crystal & system & method & remark & result \\
\hline
Si(111) with every top Si atom bearing a single Cl & etch step Cl(g) → Cl (on the site's own Si), with the surface's Si-Si and Si-Si (the named bond) parted (the first reaction of Cl• near the Si-Si back bond of (*Si)2SiCl2; once the site has reacted with 1 Cl2), A = 1.15 nm² per surface cell & transition-state theory on RPBE//r²SCAN+rVV10 & r2SCAN+rVV10 missed its lab check on barriers; an adsorbed atom starts beneath the surface; another bond may react more easily; includes the strain of a crowded layer; semilocal DFT tends to lower or remove radicals' barriers & log10 of the surface reaction rate constant in s⁻¹ at 25 °C, from the adsorbed state 2.8; log10 of the surface reaction rate constant in s⁻¹ at 250 °C, from the adsorbed state 6.8 \\
α-cristobalite SiO2(101) with 4.9 single silanols per nm² & reaction O-SiMe3* + BCl3 → O-BCl2* + SiMe3Cl (inhibitor's displacement; following O-H* + SiMe3(NMe2) → O-SiMe3* + HNMe2; the grafted Si is bonded to one O of the surface), 1.63 nm² cell & transition-state theory on ωB97M-V//r²SCAN+rVV10 with a CCSD(T) cluster correction & not checked against measurements & log10 of the surface reaction rate constant in s⁻¹, starting from the adsorbed state, at 300 °C -4.5; log10 of the surface reaction rate constant in s⁻¹, starting from the adsorbed state, at 400 °C -2.1 \\
AlN(11-20) surface without adsorbates & reaction Mg (adatom) + Al (top layer) → Mg (top layer) + Al (adatom) (an adatom's exchange into the top layer), lateral cell area of 1.07 nm² & transition-state theory on r²SCAN+rVV10 & not checked against measurements & log10 of the rate constant in s⁻¹ at 1100 °C 7.4; log10 of the rate constant in s⁻¹ at 1350 °C 8.3; log10 of the rate constant in s⁻¹ at 1600 °C 8.9 \\
H:Si0.5Ge0.5(100)-2×1 (two H per dimer, one on each atom) & reaction Si-H* + ZnEt2 → Si-ZnEt* + C2H6 (ligand exchange on a hydrogen-ended surface), lateral cell area of 1.22 nm² & transition-state theory on HSE06-D3(BJ)//r²SCAN+rVV10 & not checked against measurements; one random arrangement of the alloy & log10 of the surface reaction rate constant in s⁻¹, starting from the adsorbed state, at 100 °C -5.3; log10 of the surface reaction rate constant in s⁻¹, starting from the adsorbed state, at 200 °C -1.4; log10 of the surface reaction rate constant in s⁻¹, starting from the adsorbed state, at 300 °C 1.1; log10 of the surface reaction rate constant in s⁻¹, starting from the adsorbed state, at 400 °C 2.8 \\
amorphous Si3N4 with 4.3 NH2 and 4.3 NH per nm² & etch step (*N)3Si(NH2) + HF(g) + HF(g) → (*N)2SiF(NH2) + *NH + HF(g) (HF breaking the Si-N back bond, with a second HF as the proton's relay), initial Si site coordination: 4 N at 1.73/1.73/1.79/1.79 Å, A_cell = 1.16 nm² & transition-state theory on RPBE//r²SCAN+rVV10 & r2SCAN+rVV10 missed its lab check on barriers; a higher saddle may lie on the way; its edge-sharing tetrahedra may be unusually reactive; one patch of a glass that a learned potential made; one site of one small amorphous model; the saddle may be that of another motion; the surface is metastable, as it has a lower form & log10 of the surface reaction rate constant in s⁻¹ at 25 °C, from the adsorbed state 0.6; log10 of the surface reaction rate constant in s⁻¹ at 250 °C, from the adsorbed state 5.7; log10 of the surface reaction rate constant in s⁻¹ at 600 °C, from the adsorbed state 8.4 \\
Ir(111), with a quarter layer of O in fcc hollows (2×2) & reaction Pt(MeCp)Me3 → C9H15Pt* + H* (dissociative adsorption), lateral cell area of 1.02 nm² & transition-state theory on r²SCAN+rVV10 & this method missed its lab check on barriers & log10 of the surface reaction rate constant in s⁻¹, starting from the adsorbed state, at 100 °C 0.9; log10 of the surface reaction rate constant in s⁻¹, starting from the adsorbed state, at 200 °C 3.4; log10 of the surface reaction rate constant in s⁻¹, starting from the adsorbed state, at 300 °C 5.0; log10 of the surface reaction rate constant in s⁻¹, starting from the adsorbed state, at 400 °C 6.2 \\
hydroxylated α-Al2O3(0001) with 15.3 bridging OH/nm² & reaction O-H* + SiH3(NiPr2) → O-SiH3* + HNiPr2 (first ligand exchange), lateral cell area of 1.37 nm² & transition-state theory on rev-vdW-DF2//r²SCAN+rVV10 & r2SCAN+rVV10 missed its lab check on barriers & log10 of the surface reaction rate constant in s⁻¹, starting from the adsorbed state, at 100 °C 0.8; log10 of the surface reaction rate constant in s⁻¹, starting from the adsorbed state, at 200 °C 3.2; log10 of the surface reaction rate constant in s⁻¹, starting from the adsorbed state, at 300 °C 4.7; log10 of the surface reaction rate constant in s⁻¹, starting from the adsorbed state, at 400 °C 5.8 \\
hydroxyl-covered (0001) face of hexagonal La2O3 with an areal density of 10.0 OH nm⁻² & reaction O-H* + HfCl4 → O-HfCl3* + HCl (first ligand exchange), lateral cell area of 1.20 nm² & transition-state theory on rev-vdW-DF2//r²SCAN+rVV10 & r2SCAN+rVV10 missed its lab check on barriers; a higher saddle may lie on the way; a lower path may exist; other bonds change too; the saddle may be that of another motion & log10 of the surface reaction rate constant in s⁻¹, starting from the adsorbed state, at 100 °C -11.6; log10 of the surface reaction rate constant in s⁻¹, starting from the adsorbed state, at 200 °C -6.4; log10 of the surface reaction rate constant in s⁻¹, starting from the adsorbed state, at 300 °C -3.1; log10 of the surface reaction rate constant in s⁻¹, starting from the adsorbed state, at 400 °C -0.7 \\
clean wurtzite ZnO(10-10) surface & reaction HfCl3* → HfCl2* + Cl* (further dissociation; following HfCl4 → HfCl3* + Cl*; the grafted Hf is bonded to three O of the surface), lateral cell area of 1.34 nm² & transition-state theory on rev-vdW-DF2//r²SCAN+rVV10 & not checked against measurements & log10 of the rate constant in s⁻¹ at 100 °C 10.6; log10 of the rate constant in s⁻¹ at 200 °C 11.0; log10 of the rate constant in s⁻¹ at 300 °C 11.3; log10 of the rate constant in s⁻¹ at 400 °C 11.5 \\